First-principles data

At the DD-PBE0 on HSE06 geometries level, Be on Ga's site next to Mn on Ga's site in wurtzite GaN (P63mc) (charge -1, spin 2, about Cs symmetry, nucleus: Ga with 4 N at 1.92 to 1.96 Å, 3.23 Å from the atom with the most spin, mean of 2 alike) (remark: the isotropic part lacks core polarization) shows an A$_{iso}$(⁶⁹Ga) of 9.84 MHz and an anisotropic part (A∥ − a$_{iso}$)/2 of the ⁶⁹Ga hyperfine interaction of 0.68 MHz.